Calculated properties

SrPbPI, nanosheet by PBE0@PBE → calculated smallest direct gap 2.390 eV
cubic AgCuAuSn (F-43m, No. 216) by MACE-MPA-0 (machine-learned potential) → volume 18.0 Å³ per atom
rhombohedral BaFe2SnO6 (R3, No. 146) by LDA → largest spin moment on one atom 3.547 μB
trigonal InAlP2 (P3m1, No. 156) by r²SCAN → volume 23.0 Å³ per atom
orthorhombic In2GaPSb2 (Imm2, No. 44), +3.6% [100]/[001] shear strain by PET-OMat-S (machine-learned potential) (remark: without LO-TO splitting) → highest zone-center phonon 287 cm⁻¹
AlOCl, nanosheet by r²SCAN → mean in-plane Young's modulus of the sheet 168.6 N/m
Mo2IrCo (P3m1), +1% biaxial strain in the (0001) plane by PBEsol → strain normal to the (0001) plane -0.701 %
cubic Ru3Rh (Pm-3m, No. 221), ε_biax = +2% in the (110) plane by PET-MAD-S 1.6 (machine-learned potential) (remark: without LO-TO splitting) → highest zone-center phonon 190 cm⁻¹